Calculated properties

| Crystal | System | Method | Remark | Equilibrium defect charge at E$_F$ − E$_V$ = 0, referenced to the 4H-SiC valence band [e] | Defect charge state with the Fermi level at the conduction band edge of 4H-SiC [e] |
|---|---|---|---|---|---|
| O dangling bond (backed by one Si) near the interface of SiO2 on the polar faces of 4H-SiC | 3.3 Å into the amorphous SiO2 from interface 1, the Si face, (0001), of 4H-SiC against SiO2 | HISS | one site in one model; shallow levels aren't counted | 0.00 | -1 |